DFT results

| Crystal | Symmetry | Case | Theory | Remark | Result | measured |
|---|---|---|---|---|---|---|
| Ca4SbAsO | I4mm | - | r2SCAN+rVV10 | - | average volume per atom 24.0 Å^3/atom | - |
| Sc3AlO6 | R-3 | - | r2SCANh | - | total magnetic moment per atom 0.00 μB per atom | - |
| HgInAsSe | R3m | element: As | r2SCAN+rVV10 | - | electric field gradient V_zz at the As site 2.31 10²¹ V/m²; asymmetry parameter of the electric field gradient at the arsenic site 0.00; ⁷⁵As quadrupole coupling constant 17.4 MHz; nuclear quadrupole resonance frequency of arsenic-75 8.70 MHz | - |
| In2VTe4 | P-3m1 | - | r2SCAN+rVV10 | the magnetic order is undecided | total magnetic moment per atom 0.00 μB per atom | - |
| CaY3Rh8 | R3m | - | r²SCAN | - | bulk modulus 159 GPa | - |
| Li3AlH6 | R-3 | (11-20)-oriented surface | r²SCAN | - | ionization potential 4.80 eV | - |
| CuAl3As2Se2 | P-4m2 | - | DD-RSH-CAM with spin-orbit coupling | - | calculated minimum direct energy gap less the fundamental gap with the dielectric-dependent range-separated hybrid DD-RSH-CAM 0.00 eV | - |
| Sc4FeAl3 | Im-3m | - | r²SCAN | - | total magnetic moment per atom 0.07 μB per atom | - |
| KYTe2 | R-3m | (10-17)-oriented surface | r2SCAN+rVV10 | - | surface energy 0.46 J/m2 | - |
| Rb2KMg3H9 | P6_3/mmc | - | HSE06 | - | calculated bandgap energy 3.72 eV | - |
| Hg3S2F2 | I2_13 | (211)-oriented surface | r2SCAN+rVV10 | perhaps lowered by a distortion | surface energy 0.59 J/m2 | - |
| Zr8Ru3Zn | P4/mmm | - | r²SCAN | - | bulk modulus 132 GPa | - |
| rhombohedral GeTe | - | - | r²SCAN | - | density ρ 5.94 g/cc; signed distance to the hull of all other phases (positive above) 36 meV atom⁻¹; atomization energy per atom 3.10 eV atom⁻¹ | density = 6.2 g/cm³ (approximate), cohesive energy = 589 kJ/mol (heats of formation) |
| Ag3Ni4ScO12 | Im-3 | - | r²SCAN | - | E_form -1.03 eV atom⁻¹ | - |
| AlSiCN | Pmc2_1 | - | HSE06 | - | calculated direct gap E_g^dir 3.14 eV | - |
| Mg2CoH5 | I4mm | (213)-oriented surface, no spin | r²SCAN | - | surface energy 0.81 J/m2 | - |
| ZrNiZn4 | Pmma | (210) surface, no spin | r²SCAN | - | surface energy 1.65 J/m2 | - |
| CaAsP2 | P-1 | - | derived from the RPA on formation and cohesion (on r2SCAN's orbitals) | - | RPA heat of formation per unit mass 1.457 kJ/g | - |
| cubic perovskite RbSrCl3 | - | - | HSE06 | - | calculated direct gap E_g^dir 6.17 eV | - |
| Eu3Pd3ZnAs4 | Pmmm | - | r²SCAN | - | density ρ 8.29 g/cc; signed distance to the hull of all other phases (positive above) 49 meV atom⁻¹; atomization energy per atom 3.86 eV atom⁻¹; Fermi-level density of states 0.68 per eV per atom | - |
| Li6Ti2O7 | C2/c | (201)-oriented surface | r²SCAN | - | surface energy 0.77 J/m2 | - |
| Ga4GeSb2Se | I-4 | - | r²SCAN | - | bulk modulus 56 GPa | - |
| Pb7Bi4Se13 | C2/m | - | r2SCAN+rVV10 | - | density ρ 7.87 g/cc; signed distance to the hull of all other phases (positive above) 6 meV atom⁻¹; atomization energy per atom 3.36 eV atom⁻¹ | density = 8.06 g/cm³ (monoclinic, single crystal, 100 K, calculated from X-ray cell, X-ray diffraction) |
| Al2SbAs | P-4m2 | - | r2SCAN+rVV10 | - | bulk modulus 66 GPa | - |